Calculated properties

Within rev-vdW-DF2, the band of the S-H stretch of SH bonded to Mo (one mode per cell) at the reacting site after the step O-MoCl4* + H2S → O-MoCl3(SH)* + HCl (earlier: MoCl5 binds at O-H and loses Cl as HCl) on α-cristobalite SiO2(101) with 4.9 single silanols per nm² (1.6 nm² cell) (remark: the product may have lower forms) is found to have a mean bond length ⟨r⟩ of the stretching bonds of 1.363 Å.